Simulation summary

crystal  space group  functional  remark  result
Sb2Te2O7  C2/m, #12  DFT-PBEsol  without LO-TO splitting  top zone-centre optical mode 701 1/cm
Rb4TeHI  I4mm, #107  DFT-PBEsol  -  static dielectric constant ε0 8.9
MgCuN  P42/mmc  DFT (r2SCAN)  doubtful: the gap is so narrow that the bands may be inverted  reciprocal of the direction-averaged inverse hole effective mass 0.109 mₑ
HgTa3  Pm-3n, #223  DFT (r2SCAN)  -  average DOS within approximately ±0.2 eV of the Fermi level 1.523 states/eV per atom